Calculated properties

formula	system	method	remark	result
gas-phase reaction AuCl(vtms) → AuCl + SiMe3(vinyl)	vtms: vinyltrimethylsilane	r2SCAN-D4//PBE0-D3(BJ)	this method missed its lab check	bond dissociation enthalpy (BDE) at 298 K 232.5 kJ mol⁻¹
gas-phase reaction YCp2Br → YCp2 + Br	-	ωB97M-V//PBE0-D3(BJ)	not checked against measurements	bond dissociation enthalpy (BDE) at 298 K 474.4 kJ mol⁻¹; Gibbs free energy of reaction at 298 K and 1 bar 429 kJ mol⁻¹; Gibbs free energy of reaction at 500 K and 1 bar 397 kJ mol⁻¹; Gibbs free energy of reaction at 700 K and 1 bar 365 kJ mol⁻¹
the gas-phase reaction BiEt → Bi + Et	-	ωB97M(2)//PBE0-D3(BJ)	not checked against measurements	bond dissociation enthalpy (BDE) at 298 K 154.9 kJ mol⁻¹
gas-phase reaction InH2Br → InHBr + H	-	ωB97M(2)//PBE0-D3(BJ)	not checked against measurements	bond dissociation enthalpy (BDE) at 298 K 289.2 kJ mol⁻¹
the gas-phase reaction CoCp(CO)(PH3) → CoCp(CO) + PH3	-	r2SCAN-D4//PBE0-D3(BJ)	this method missed its lab check	bond dissociation enthalpy (BDE) at 298 K 126.7 kJ mol⁻¹
gas-phase reaction Sn(dmae)2 → Sn(dmae) + dmae	dmae: 2-dimethylaminoethoxo	CCSD(T)//PBE0-D3(BJ)	not checked against measurements	bond dissociation enthalpy (BDE) at 298 K 406.4 kJ mol⁻¹
gas-phase reaction SbF3 → SbF2 + F	-	r2SCAN-D4//PBE0-D3(BJ)	-	bond dissociation enthalpy (BDE) at 298 K 487.3 kJ mol⁻¹
the gas-phase reaction SnH3(OiPr) → SnH2(OiPr) + H	-	ωB97M-V//PBE0-D3(BJ)	-	bond dissociation enthalpy (BDE) at 298 K 308.3 kJ mol⁻¹; Gibbs free energy of reaction at 298 K and 1 bar 274 kJ mol⁻¹; Gibbs free energy of reaction at 500 K and 1 bar 249 kJ mol⁻¹; Gibbs free energy of reaction at 700 K and 1 bar 224 kJ mol⁻¹
the gas-phase reaction Nb(iBu)Cl4 → NbCl4 + iBu	-	PBE0-D3(BJ)	not checked against measurements	bond dissociation enthalpy (BDE) at 298 K 152.4 kJ mol⁻¹; reaction entropy at 298 K and 1 bar 206 J/(mol K)
the gas-phase reaction GaH3(py) → GaH3 + pyridine	py: pyridine	ωB97M(2)//PBE0-D3(BJ)	this method missed its lab check	bond dissociation enthalpy (BDE) at 298 K 96.6 kJ mol⁻¹
gas-phase reaction Zn(NCO)2 → Zn(NCO) + NCO	-	CCSD(T)//PBE0-D3(BJ)	not checked against measurements	bond dissociation enthalpy (BDE) at 298 K 439.4 kJ mol⁻¹
the gas-phase reaction ZnMe(tBu) → ZnMe + tBu	-	PBE0-D3(BJ)	the same calculation in ωB97M-V missed its lab check	bond dissociation enthalpy (BDE) at 298 K 229.8 kJ mol⁻¹; reaction entropy at 298 K and 1 bar 177 J/(mol K)
the gas-phase reaction ZnCl2(OMe2) → ZnCl2 + Me2O	-	r2SCAN-D4//PBE0-D3(BJ)	not checked against measurements	bond dissociation enthalpy (BDE) at 298 K 68.6 kJ mol⁻¹
gas-phase reaction SiF4(PMe3) → SiF4 + PMe3	-	ωB97M(2)//PBE0-D3(BJ)	not checked against measurements	bond dissociation enthalpy (BDE) at 298 K 13.3 kJ mol⁻¹
gas-phase reaction Nb(iPr)F4 → NbF4 + iPr	-	ωB97M-V//PBE0-D3(BJ)	not checked against measurements	bond dissociation enthalpy (BDE) at 298 K 202.6 kJ mol⁻¹; Gibbs free energy of reaction at 298 K and 1 bar 147 kJ mol⁻¹; Gibbs free energy of reaction at 500 K and 1 bar 109 kJ mol⁻¹; Gibbs free energy of reaction at 700 K and 1 bar 72 kJ mol⁻¹
the gas-phase reaction TiI(NMe2)3 → TiI(NMe2)2 + NMe2	-	ωB97M-V//PBE0-D3(BJ)	not checked against measurements; unsure, as CCSD(T) disagrees	bond dissociation enthalpy (BDE) at 298 K 316.6 kJ mol⁻¹; Gibbs free energy of reaction at 298 K and 1 bar 253 kJ mol⁻¹; Gibbs free energy of reaction at 500 K and 1 bar 209 kJ mol⁻¹; Gibbs free energy of reaction at 700 K and 1 bar 167 kJ mol⁻¹
gas-phase reaction ZrEt(NMe2)3 → Zr(NMe2)3 + Et	-	PBE0-D3(BJ)	not checked against measurements	bond dissociation enthalpy (BDE) at 298 K 271.4 kJ mol⁻¹; reaction entropy at 298 K and 1 bar 179 J/(mol K)
gas-phase reaction SiH3(hfac) → SiH3 + hfac	hfac: hexafluoroacetylacetonato	CCSD(T)//PBE0-D3(BJ)	not checked against measurements	bond dissociation enthalpy (BDE) at 298 K 404.7 kJ mol⁻¹
the gas-phase reaction TiCp2(NH2)2 → TiCp2(NH2) + NH2	-	ωB97M(2)//PBE0-D3(BJ)	not checked against measurements	bond dissociation enthalpy (BDE) at 298 K 236.9 kJ mol⁻¹
gas-phase reaction Co(SiH3)(CO)4 → Co(CO)4 + SiH3	-	ωB97M-V//PBE0-D3(BJ)	not checked against measurements	bond dissociation enthalpy (BDE) at 298 K 228.6 kJ mol⁻¹; Gibbs free energy of reaction at 298 K and 1 bar 175 kJ mol⁻¹; Gibbs free energy of reaction at 500 K and 1 bar 138 kJ mol⁻¹; Gibbs free energy of reaction at 700 K and 1 bar 102 kJ mol⁻¹
gas-phase reaction Se(OH) → Se + OH	-	r2SCAN-D4//PBE0-D3(BJ)	not checked against measurements	bond dissociation enthalpy (BDE) at 298 K 276.7 kJ mol⁻¹
the gas-phase reaction Zr(NMe2)(OH)3 → Zr(OH)3 + NMe2	-	PBE0-D3(BJ)	not checked against measurements	bond dissociation enthalpy (BDE) at 298 K 342.7 kJ mol⁻¹; reaction entropy at 298 K and 1 bar 174 J/(mol K)
gas-phase reaction GaMe2(iPr) → GaMe2 + iPr	-	ωB97M-V//PBE0-D3(BJ)	not checked against measurements	bond dissociation enthalpy (BDE) at 298 K 276.1 kJ mol⁻¹; Gibbs free energy of reaction at 298 K and 1 bar 224 kJ mol⁻¹; Gibbs free energy of reaction at 500 K and 1 bar 187 kJ mol⁻¹; Gibbs free energy of reaction at 700 K and 1 bar 152 kJ mol⁻¹
gas-phase reaction TeCl(NEt2) → TeCl + NEt2	-	ωB97M(2)//PBE0-D3(BJ)	not checked against measurements; spin-orbit coupling is treated only roughly	bond dissociation enthalpy (BDE) at 298 K 201.8 kJ mol⁻¹
gas-phase reaction SiMe3(hmds) → SiMe3 + hmds	hmds: bis(trimethylsilyl)amido	CCSD(T)//PBE0-D3(BJ)	not checked against measurements	bond dissociation enthalpy (BDE) at 298 K 460.4 kJ mol⁻¹
gas-phase reaction TaCl4(OH) → TaCl3(OH) + Cl	-	ωB97M-V//PBE0-D3(BJ)	-	bond dissociation enthalpy (BDE) at 298 K 363.2 kJ mol⁻¹; Gibbs free energy of reaction at 298 K and 1 bar 319 kJ mol⁻¹; Gibbs free energy of reaction at 500 K and 1 bar 289 kJ mol⁻¹; Gibbs free energy of reaction at 700 K and 1 bar 260 kJ mol⁻¹
the gas-phase reaction AlF2Cl → AlFCl + F	-	ωB97M-V//PBE0-D3(BJ)	not checked against measurements	bond dissociation enthalpy (BDE) at 298 K 643.4 kJ mol⁻¹; Gibbs free energy of reaction at 298 K and 1 bar 601 kJ mol⁻¹; Gibbs free energy of reaction at 500 K and 1 bar 571 kJ mol⁻¹; Gibbs free energy of reaction at 700 K and 1 bar 542 kJ mol⁻¹
gas-phase reaction PbBr3 → PbBr2 + Br	-	ωB97M(2)//PBE0-D3(BJ)	-	bond dissociation enthalpy (BDE) at 298 K 73.6 kJ mol⁻¹
gas-phase reaction BiCl2Br → BiCl2 + Br	-	r2SCAN-D4//PBE0-D3(BJ)	not checked against measurements	bond dissociation enthalpy (BDE) at 298 K 256.4 kJ mol⁻¹
gas-phase reaction MoOF4 → MoF4 + O	-	PBE0-D3(BJ)	not checked against measurements	bond dissociation enthalpy (BDE) at 298 K 552.5 kJ mol⁻¹; reaction entropy at 298 K and 1 bar 169 J/(mol K)
gas-phase reaction Mg(acac)2(NCMe) → Mg(acac)2 + MeCN	NCMe: acetonitrile, acac: acetylacetonato	CCSD(T)//PBE0-D3(BJ)	not checked against measurements	bond dissociation enthalpy (BDE) at 298 K 28.2 kJ mol⁻¹
gas-phase reaction PMe2(NEt2) → PMe2 + NEt2	-	r2SCAN-D4//PBE0-D3(BJ)	not checked against measurements	bond dissociation enthalpy (BDE) at 298 K 252.5 kJ mol⁻¹